Simulation summary

I₃F [Cmc2₁] by r2SCAN+D4 → energy of formation -0.68 eV/atom
Ge₃C [C2/m] by hybrid DFT (HSE06) (remark: doubtful: it includes the strain energy of another functional's geometry) → energy of formation 0.44 eV/atom
IrGe₂ [Fm3̄m] by r2SCAN+rVV10 → energy of formation -0.21 eV/atom
Al3BN2P2 [Pm] by PET-OMat-S (machine-learned potential) → energy of formation -0.70 eV/atom